Task: estimate the rev-vdW-DF2 result for the Al(CH3)/Mo(321) adsorption system.
Answer: net Bader charge on the adsorbate 0.37 e, work function change on adsorption (one adsorbate per 1.11 nm²) -0.25 eV and highest harmonic wavenumber of the adsorbate 2999 cm-1

Q: What does rev-vdW-DF2 give for RhH(CO)2 adsorbed on Rh(111)?
A: The net Bader charge on the adsorbate is -0.44 e, the work function change on adsorption (one adsorbate per 1.01 nm²) is 0.10 eV and the highest harmonic wavenumber of the adsorbate is 1793 cm-1.

Task: estimate the r²SCAN+rVV10 result for NiCp2 adsorbed on Si(100)-(2×1), with one Cl on each dimer atom (molecular adsorbate, areal density 0.85 nm⁻²) (remark: the gap nearly closes, so it's sensitive to the cell and method).
Answer: net Bader charge on the adsorbate 0.20 e, vacuum level shift on adsorption -0.84 eV and magnitude of the adsorbate's Hirshfeld spin moment 1.76 μB

Task: estimate the rev-vdW-DF2 result for Si2H6 on Si-precovered Ir(111) (7.8 Si/nm²) (lateral cell area: 1.03 nm²).
Answer: net Bader charge on the adsorbate -0.04 e, work function change on adsorption -0.07 eV and highest harmonic wavenumber of the adsorbate 2154 cm-1

Task: estimate the r²SCAN+rVV10 result for H2S adsorbed on hydroxylated α-Al2O3(1-102), with 4.1 terminal OH and 4.1 bridging OH per nm² (coverage 0.82 per nm², intact) (remark: at best metastable, as a reacted form is lower in r2SCAN+rVV10).
Answer: net Bader charge on the adsorbate -0.05 e and vacuum level shift on adsorption -0.08 eV

Q: What does r²SCAN+rVV10 give for CO adsorbate on a clean TiN(100) substrate (molecular adsorbate, areal density 0.86 nm⁻²) (remark: the program warned about an electronic state)?
A: The net Bader charge on the adsorbate is -0.28 e and the work function change on adsorption is 0.29 eV.

Task: estimate the r²SCAN+rVV10 result for GaMe3 adsorbed on amorphous SiO2 with 4.1 OH per nm² (coverage 0.69 per nm², intact) (remark: one small patch, and a learned potential made the glass; the surface is metastable, as it has a lower form).
Answer: net Bader charge on the adsorbate 0.02 e and vacuum level shift on adsorption -0.18 eV

Q: What does rev-vdW-DF2 give for CH3O on tetragonal WSi2(112) with Si termination?
A: The net Bader charge on the adsorbate is -0.81 e, the work function change on adsorption (one adsorbate per 1.24 nm²) is -0.17 eV and the highest harmonic wavenumber of the adsorbate is 3019 cm-1.

Q: What does r²SCAN+rVV10 give for B2H6 on fluorinated monoclinic HfO2(-111) with 18.3 F/nm² (molecular adsorbate, areal density 0.76 nm⁻²) (remark: the surface is metastable, as it has a lower form)?
A: The net Bader charge on the adsorbate is 0.07 e and the vacuum level shift on adsorption is -0.31 eV.

Q: What does r²SCAN+rVV10 give for AlMe3 adsorbed on Si0.5Ge0.5(100), with OH on each dimer's Si and H on its Ge, on alternate sides of the row (coverage 0.82 per nm², intact) (remark: one random arrangement of the alloy; at best metastable, as a reacted form is lower in r2SCAN+rVV10)?
A: The net Bader charge on the adsorbate is 0.04 e and the vacuum level shift on adsorption is 0.57 eV.

Q: What does r²SCAN+rVV10 give for ZrCl4 adsorbed on amorphous InGaZnO4 with 6.9 OH per nm² (coverage 0.86 per nm², intact) (remark: one small patch, and a learned potential made the glass; the surface is metastable, as it has a lower form; a bond of the surface opens)?
A: The net Bader charge on the adsorbate is -0.21 e and the vacuum level shift on adsorption is 1.41 eV.

Task: estimate the rev-vdW-DF2 result for H* on Si-precovered, Co/Si-terminated CoSi(100) (12.8 Si*/nm²) (lateral cell area: 1.56 nm²).
Answer: net Bader charge on the adsorbate -0.62 e, work function change on adsorption -0.04 eV and highest harmonic wavenumber of the adsorbate 2046 cm-1

Task: estimate the r²SCAN+rVV10 result for AlMe2(OiPr) adsorbed on β-Si3N4(0001) with 6.0 NH2 and 6.0 NH per nm² (molecular adsorbate, areal density 0.67 nm⁻²).
Answer: net Bader charge on the adsorbate -0.01 e and vacuum level shift on adsorption 0.78 eV

Q: What does rev-vdW-DF2 give for cyclo[C(C(CH)(CH3))CHCHC(CH2)CHCH]/Ru(10-11) adsorption system?
A: The net Bader charge on the adsorbate is -0.90 e, the work function change on adsorption (one adsorbate per 1.59 nm²) is -0.79 eV and the highest harmonic wavenumber of the adsorbate is 3088 cm-1.

Task: estimate the rev-vdW-DF2 result for CHNH/β-Mo2N(001) (mixed Mo/N termination).
Answer: net Bader charge on the adsorbate -0.97 e, work function change on adsorption (one adsorbate per 1.08 nm²) -0.20 eV and highest harmonic wavenumber of the adsorbate 3350 cm-1

Q: What does rev-vdW-DF2 give for SiH2N(CH3)2 adsorbed at the Ru/Si-terminated (110) face of CsCl-type RuSi?
A: The net Bader charge on the adsorbate is -0.03 e, the work function change on adsorption (one adsorbate per 0.97 nm²) is -1.09 eV and the highest harmonic wavenumber of the adsorbate is 3036 cm-1.

Task: estimate the r²SCAN+rVV10 result for MoO2Cl2 adsorbate on a clean InP(110) substrate (molecular adsorbate, areal density 0.68 nm⁻²).
Answer: net Bader charge on the adsorbate -0.54 e and vacuum level shift on adsorption 0.43 eV

Q: What does r²SCAN+rVV10 give for InCl3 on hydroxylated wz-ZnO(10-10) (3.0 terminal OH, 3.0 bridging OH, 3.0 H2O per nm²) (molecular adsorbate, areal density 0.75 nm⁻²) (remark: a bond of the surface opens)?
A: The net Bader charge on the adsorbate is -0.15 e and the vacuum level shift on adsorption is 1.22 eV.

Task: estimate the rev-vdW-DF2 result for CH2C(NH)NH2 adsorbed on the Ni/Si-terminated NiSi(111) surface.
Answer: net Bader charge on the adsorbate -0.71 e, work function change on adsorption (one adsorbate per 1.16 nm²) -0.98 eV and highest harmonic wavenumber of the adsorbate 3529 cm-1

Q: What does rev-vdW-DF2 give for atomic H adsorbed on Si-terminated tetragonal MoSi2(112) precovered with 4.8 Si per nm² (1.24 nm² cell)?
A: The net Bader charge on the adsorbate is -0.62 e, the work function change on adsorption is 0.00 eV and the highest harmonic wavenumber of the adsorbate is 2000 cm-1.

Q: What does r²SCAN+rVV10 give for TiCl4 adsorbed on bare tetragonal SrTiO3(001), SrO-ended (coverage 0.83 per nm², intact) (remark: the real surface's reconstruction is left out; a bond of the surface opens)?
A: The net Bader charge on the adsorbate is -0.60 e and the vacuum level shift on adsorption is 2.11 eV.

Task: estimate the r²SCAN+rVV10 result for clean anatase TiO2(101) with adsorbed TiI4 (molecular adsorbate, areal density 0.86 nm⁻²).
Answer: net Bader charge on the adsorbate 0.11 e and vacuum level shift on adsorption 0.45 eV

Task: estimate the rev-vdW-DF2 result for the BOCH(CH2N(CH3)2)(CH3) surface species on nickel (111).
Answer: net Bader charge on the adsorbate 0.15 e, work function change on adsorption (one adsorbate per 0.85 nm²) -1.44 eV and highest harmonic wavenumber of the adsorbate 3028 cm-1

Q: What does rev-vdW-DF2 give for SiI2OCH3 adsorbed on Si-terminated TaSi2(10-12)?
A: The net Bader charge on the adsorbate is -0.64 e, the work function change on adsorption (one adsorbate per 1.53 nm²) is -0.42 eV and the highest harmonic wavenumber of the adsorbate is 3057 cm-1.